First-principles data

r2SCAN+SOC gives Hf5C2Ge2Sn [R3m] a cell volume per atom of 20 Å^3/atom. r²SCAN gives cadmium orthosilicate [I4/mmm] (remark: doubtful) a calculated band-gap energy of 1.3 eV. r²SCAN predicts that TlPdF3 [Pm-3m] has a cell volume per atom of 16 Å^3/atom. PET-OMAD-S+D3(BJ) (machine-learned potential) gives MgCaTe2 [P4/mmm] a stiffness matrix element C44 of 21.03 GPa, a Poisson's ratio νH in the Hill approximation of 0.217, a longitudinal wave speed cL in a polycrystal of 4.195 km/s, a shear sound speed (polycrystalline) of 2.520 km/s and a Debye temperature ΘD from the average sound velocity of 275.9 K. PBEsol gives SrAlLaIn [P4mm] (remark: without LO-TO splitting) a maximum zone-center phonon frequency (no LO-TO splitting) of 187 1/cm. HSE06 predicts that ordered Cd0.875Hg0.125Se [P3m1] has a calculated band-gap energy of 1.1 eV. SOGGA predicts that trigonal barium disilicide [P-3m1] (+0.75% isotropic strain within the (10-10) plane) has a wavenumber of the lowest-lying optical phonon at the Brillouin zone centre (negative if imaginary) of 145.5 1/cm. HSEsol gives ordered AgPbBr0.5Cl2.5 [Cm] a bulk elastic modulus of 18 GPa. HSE06 gives InYScAl [F-43m] a calculated band-gap energy of 0.0 eV. r²SCAN predicts that CuAl2Se3I [Cm] has a wavenumber of the lowest-lying optical phonon at the Brillouin zone centre (negative if imaginary) of 41.03 1/cm, a mean electronic dielectric constant ε∞ of 5.791 and a n∞ (orientational average) of 2.406. HSE06 gives Mg2BeBN3 [P63/mmc] a calculated smallest direct gap of 4.268 eV. PBEsol gives ordered CdS0.25Se0.5Te0.25 [R3m] a wavenumber of the lowest-lying optical phonon at the Brillouin zone centre (negative if imaginary) of 24.36 1/cm.